At the DFT (PBEsol) level, KInAs (space group No. 12) shows a ⟨dNN⟩ (K site, 3-fold coordination) of 3.285 Å.